DFT results

r2SCAN+rVV10 predicts that a $\mathrm{Sn_{Ga}}$ center in GaSb has a net atomic charge of Sn from Bader analysis, defect charge state +1 of 0.38 e. r²SCAN gives Sn on C's site in C (Fd-3m) (remark: this charge state isn't settled) a net atomic charge of Sn from Bader analysis, defect charge state +1 of 1.80 e. r2SCAN+rVV10 predicts that a $\mathrm{Sn_{S}}$ center in wurtzite CdS (P6$_{3}$mc) (remark: this charge state isn't settled) has a net atomic charge of Sn from Bader analysis, defect charge state +4 of 1.07 e, a net atomic charge of Sn from Bader analysis, defect charge state +2 of 0.87 e, a net atomic charge of Sn from Bader analysis, defect charge state +1 of 0.00 e, a net atomic charge of Sn from Bader analysis, defect charge state 0 of -0.14 e and a net atomic charge of Sn from Bader analysis, defect charge state -1 of -0.26 e. r2SCAN+rVV10 gives a $\mathrm{Sn_{Se}}$ center in cristobalite-like GeSe$_{2}$ (I-42d) a net atomic charge of Sn from Bader analysis, defect charge state +2 of 0.95 e, a net atomic charge of Sn from Bader analysis, defect charge state 0 of 0.76 e and a net atomic charge of Sn from Bader analysis, defect charge state -2 of 0.67 e. r2SCAN+rVV10 gives a top Sn atom (originally bonded to 5 O and 1 F) carrying 2 CH3 (the surface has 2 F fewer) on fluorinated (110) face of rutile-phase SnO$_{2}$ carrying 9.3 fluorine atoms per square nanometer (1.29 nm² slab cell) (remark: a state may be metastable; sensitive to the slab's thickness) a q$_{Bader}$(Sn) of 1.95 e, a combined Bader charge of the ligands of -0.39 e, a Sn atom outward displacement of 2.31 Å, a shortest bond length between the Sn atom and the surface of 2.05 Å and a CN of Sn to the surface (remaining bonds, excluding ligands) of 2. r2SCAN+rVV10 predicts that a neutral Sn atom on Si's site in H-terminated 4H-SiC(000-1) (A$_{cell}$ = 0.98 nm²) (remark: charges from the smooth valence density) has a Bader charge of the Sn atom (in the second atomic layer) of 1.54 e, a Bader charge of the Sn atom (in the fourth atomic layer) of 1.57 e and a Bader charge of the Sn atom (in the sixth atomic layer) of 1.53 e. r²SCAN predicts that a $\mathrm{Sn_{Ca}}$ center in cubic CaF$_{2}$ (Fm-3m) has a net atomic charge of Sn from Bader analysis, defect charge state +2 of 2.84 e, a net atomic charge of Sn from Bader analysis, defect charge state 0 of 1.68 e, a net atomic charge of Sn from Bader analysis, defect charge state -2 of 0.29 e, a net atomic charge of Sn from Bader analysis, defect charge state -3 of -0.47 e and a net atomic charge of Sn from Bader analysis, defect charge state -4 of -1.17 e. r²SCAN gives a $\mathrm{Sn_{C}}$ center in 3C-SiC (remark: may be far off, from a poor partition) a net atomic charge of Sn from Bader analysis, defect charge state +1 of -1.04 e and a net atomic charge of Sn from Bader analysis, defect charge state 0 of -1.37 e.